With HSE06, we obtain for CdCu3SnSiO8 (R3m) (biaxially strained by -3% in the (0001) plane, cell otherwise fixed) a total magnetic moment per atom of 0.21 μB per atom.
Calculations on Gd2LaNi4P4 (Immm) with PBE+U yield a total magnetic moment per atom of 1.29 μB per atom.
Calculations on Co2Ni2SiGe (P3m1) (at 2.5 gigapascals) with PBEsol (remark: doubtful) yield a total magnetic moment per atom of 0.03 μB per atom.
With r2SCAN, we obtain for MgMnZn8O10 (P3m1) a total magnetic moment per atom of 0.25 μB per atom.